cubic IrCo in Pm-3m by PET-OMat-S (machine-learned potential) (remark: not the ground state) => elastic constant C11 98.77 GPa, elastic constant C12 230.2 GPa, elastic constant C44 152.6 GPa
tetragonal VFe₃ in I4/mmm by PBEsol (remark: doubtful: the cell is unstable against strain in DFT) => elastic constant C11 170.5 GPa, elastic constant C12 322.3 GPa, elastic constant C13 139.1 GPa, elastic constant C33 232.5 GPa, elastic constant C44 63.25 GPa
rhombohedral Nb₂CoCuAl₄ in R-3m by SevenNet-0 (machine-learned potential) => elastic constant C11 116.5 GPa, elastic constant C12 234.2 GPa, elastic constant C13 87.04 GPa, elastic constant C33 337.9 GPa, elastic constant C44 12.38 GPa
SiCl4 in I-43m by LDA => elastic constant C11 6.79 GPa, elastic constant C12 8.03 GPa, elastic constant C44 7.48 GPa
rhombohedral PdIn₂SnO₆ in R3 by SevenNet-l3i5 (machine-learned potential) => elastic constant C11 203.0 GPa, elastic constant C12 148.5 GPa, elastic constant C13 106.1 GPa, elastic constant C33 171.6 GPa, elastic constant C44 7.70 GPa
cubic Cd₃Zn in Fm-3m by PET-OMAD-S (machine-learned potential) (remark: doubtful: the cell is unstable against strain in DFT) => elastic constant C11 42.56 GPa, elastic constant C12 65.00 GPa, elastic constant C44 -5.13 GPa
trigonal BS in P-3m1 by PET-OMAD-S+D3(BJ) (machine-learned potential) => elastic constant C11 316.4 GPa, elastic constant C12 33.46 GPa, elastic constant C13 18.95 GPa, elastic constant C33 41.75 GPa, elastic constant C44 -7.09 GPa
hexagonal PbTe in P6₃/mmc, starting prototype: wurtzite by LDA => elastic constant C11 49.07 GPa, elastic constant C12 53.14 GPa, elastic constant C13 6.71 GPa, elastic constant C33 104.8 GPa, elastic constant C44 8.86 GPa, energy relative to the NiAs-type phase 129.7 meV atom⁻¹